DFT results

When a shorted capacitor of wurtzite Al0.67Sc0.33N (0001) on Ti-ended TiN(111) and under Al(111) (8 cation planes thick, ordered alloy with zigzag chains of the rarer cation, rock-salt TiN and fcc Al strained to fit the film, abrupt single-domain model, polarized away from the top interface) is calculated with r2SCAN+rVV10 (remark: not checked against measurements; the bottom electrode is strained by up to 5.6%; an electrode reconstructed), the out-of-plane zero-field polarization of the structure in the film's middle (counted from the layered hexagonal structure) is 111.1 μC/cm², the electric displacement field in the film's middle is 113.1 μC/cm² and the out-of-plane strain in the film's middle (relative to the bulk at the same in-plane lattice) is 0.4 %. When an orthorhombic (Pca2_1) ZrO2(001) ferroelectric capacitor with Ta-terminated TaN(111) electrodes at zero bias (d = 8 cation planes, B1-phase TaN strained to be commensurate with the film, one domain, abrupt junctions, P referred to the cubic fluorite parent phase) is calculated with r2SCAN+rVV10 (remark: not checked against measurements; an electrode reconstructed), the out-of-plane zero-field polarization of the structure in the film's middle (counted from cubic fluorite) is 61.8 μC/cm², the electric displacement field in the film's middle is 63.3 μC/cm² and the out-of-plane strain in the film's middle (relative to the bulk at the same in-plane lattice) is -0.4 %. When a wurtzite Al0.67Sc0.33N(0001) film sandwiched between two Rh(110) electrodes under short-circuit boundary conditions (8 cation monolayers, chemically ordered with zigzag rows of the minor cation, single-domain state, abrupt contacts to fcc Rh strained onto the film) is calculated with r2SCAN+rVV10 (remark: not checked against measurements; the electrode is strained by up to 5.0%), the out-of-plane zero-field polarization of the structure in the film's middle (counted from the layered hexagonal structure) is 99.8 μC/cm², the electric displacement field in the film's middle is 97.0 μC/cm² and the out-of-plane strain in the film's middle (relative to the bulk at the same in-plane lattice) is -0.6 %. We ran r2SCAN+rVV10 on a shorted metal-ferroelectric-metal structure of Pca2_1 Hf0.5Zr0.5O2(001) with Mo(110) as top and bottom electrodes (8 cation planes thick, ordered alloy, bcc Mo strained to fit the film, abrupt single-domain model, polarization counted from cubic fluorite, with 1/2 O removed and 1/2 F added for each outermost cation at its top interface, polarized away from the top interface) (remark: not checked against measurements) and found that its out-of-plane zero-field polarization of the structure in the film's middle (counted from cubic fluorite) is 54.3 μC/cm², its electric displacement field in the film's middle is 54.0 μC/cm², its out-of-plane strain in the film's middle (relative to the bulk at the same in-plane lattice) is -0.1 % and its mean out-of-plane polar cation-anion offset in the bulk is 0.29 Å. We ran r2SCAN+rVV10 on a tetragonal PbTiO3(001) thin film (space group P4mm) with platinum (001) top and bottom electrodes shorted together (13 cation planes thick, ending in TiO2, fcc Pt strained to fit the film, abrupt single-domain model) (remark: not checked against measurements; a band edge is near the Fermi level in r2SCAN+rVV10, so carriers may spill into the film) and found that its out-of-plane zero-field polarization of the structure in the film's middle is 83.5 μC/cm² and its electric displacement field in the film's middle is 82.2 μC/cm². We ran r2SCAN+rVV10 on a wurtzite Al0.67Sc0.33N(0001) film sandwiched between Ta-terminated TaC(111) electrodes under short-circuit conditions (8 cation layers, ordered alloy whose minority cations form zigzag chains, rocksalt TaC pseudomorphic to the film, single ferroelectric domain, abrupt junctions) (remark: not checked against measurements; carriers spilled into the film in r2SCAN+rVV10, so barriers and fields reflect a pinned band edge, not the interface) and found that its out-of-plane zero-field polarization of the structure in the film's middle (counted from the layered hexagonal structure) is 96.8 μC/cm² and its electric displacement field in the film's middle is 93.2 μC/cm². When a shorted capacitor of wurtzite Al0.67Sc0.33N (0001) between Pt(111) electrodes (8 cation planes thick, ordered alloy with zigzag chains of the rarer cation, fcc Pt strained to fit the film, abrupt single-domain model, with 1/3 N removed for each outermost cation at its top interface, polarized toward the top interface) is calculated with r2SCAN+rVV10 (remark: not checked against measurements), the out-of-plane zero-field polarization of the structure in the film's middle (counted from the layered hexagonal structure) is 97.0 μC/cm², the electric displacement field in the film's middle is 93.3 μC/cm², the out-of-plane strain in the film's middle (relative to the bulk at the same in-plane lattice) is -0.6 % and the mean out-of-plane polar cation-anion offset in the bulk is 0.50 Å. When a shorted capacitor of polar (Pca21) Hf0.5Zr0.5O2 (001) on Ti-ended TiN(111) and under W(110) (8 cation planes thick, ordered alloy, rock-salt TiN and bcc W strained to fit the film, abrupt single-domain model, polarization counted from cubic fluorite, polarized toward the top interface) is calculated with r2SCAN+rVV10 (remark: not checked against measurements), the out-of-plane zero-field polarization of the structure in the film's middle (counted from cubic fluorite) is 63.1 μC/cm², the electric displacement field in the film's middle is 65.0 μC/cm², the out-of-plane strain in the film's middle (relative to the bulk at the same in-plane lattice) is -0.4 % and the mean out-of-plane polar cation-anion offset in the bulk is 0.29 Å. When a shorted capacitor of wurtzite GaN (0001) between CoAl(110) electrodes (8 cation planes thick, CsCl-type CoAl strained to fit the film, abrupt single-domain model) is calculated with r2SCAN+rVV10 (remark: not checked against measurements), the out-of-plane zero-field polarization of the structure in the film's middle (counted from the layered hexagonal structure) is 135.9 μC/cm², the out-of-plane strain in the film's middle (relative to the bulk at the same in-plane lattice) is 0.0 % and the mean out-of-plane polar cation-anion offset in the bulk is 0.64 Å. When a shorted metal-ferroelectric-metal structure of Pca2_1 Hf0.5Zr0.5O2(001) with W(110) as top and bottom electrodes (8 cation planes thick, ordered alloy, bcc W strained to fit the film, abrupt single-domain model, polarization counted from cubic fluorite, with 1 O added for each outermost cation at its top interface, polarized away from the top interface) is calculated with r2SCAN+rVV10 (remark: not checked against measurements), the out-of-plane zero-field polarization of the structure in the film's middle (counted from cubic fluorite) is 54.1 μC/cm², the electric displacement field in the film's middle is 53.6 μC/cm², the out-of-plane strain in the film's middle (relative to the bulk at the same in-plane lattice) is -0.1 % and the mean out-of-plane polar cation-anion offset in the bulk is 0.29 Å. When a shorted capacitor of wurtzite Al0.67Sc0.33N (0001) between Al(111) electrodes (8 cation planes thick, ordered alloy with zigzag chains of the rarer cation, fcc Al strained to fit the film, abrupt single-domain model, with 1/3 N added for each outermost cation at its top interface, polarized toward the top interface) is calculated with r2SCAN+rVV10 (remark: not checked against measurements; an electrode reconstructed), the out-of-plane zero-field polarization of the structure in the film's middle (counted from the layered hexagonal structure) is 106.4 μC/cm², the electric displacement field in the film's middle is 106.4 μC/cm² and the out-of-plane strain in the film's middle (relative to the bulk at the same in-plane lattice) is 0.1 %. We ran r2SCAN+rVV10 on a tetragonal BaTiO3(001) thin film (space group P4mm) with iron (001) top and bottom electrodes shorted together (17 cation layers, BaO-terminated, bcc Fe strained to match the film, abrupt interfaces, single domain) (remark: not checked against measurements; carriers spilled into the film in r2SCAN+rVV10, so barriers and fields reflect a pinned band edge, not the interface) and found that its out-of-plane zero-field polarization of the structure in the film's middle is 24.6 μC/cm².